Computed values

| compound | symmetry | theory | theoretical band gap [eV] | expt. |
|---|---|---|---|---|
| NaSiBO4 | I-4, no. 82 | r²SCAN | 6.68 | - |
| ordered CsIn0.5Ga0.5Br3 | Fm-3m, no. 225 | HSE | 1.34 | - |
| NaInTe2 | R-3m | GGA-PBE | 0.00 | - |
| spinel Hf3N4 | - | HSE | 1.93 | Hf3N4 (cubic (c-Hf3N4), I-43d): band gap = 1.8 eV |